compound & case & functional & remark & ground-state intrinsic atomic orbital (IAO) charge on the indium atom [e] \\
\hline
amorphous InGaZnO$_4$ capped with amorphous SiO$_2$ & In atom (bonded to 4 O at 2.12 to 2.18 Å and 1 N at 2.14 Å; bonded to the added N; 0.9 Å into the amorphous InGaZnO4 from the interface) at an O vacancy with added NH (charge 0; 1.6 Å into the amorphous InGaZnO4 from the interface) in a stack & HSE06 & one small model of the interface & 1.21 \\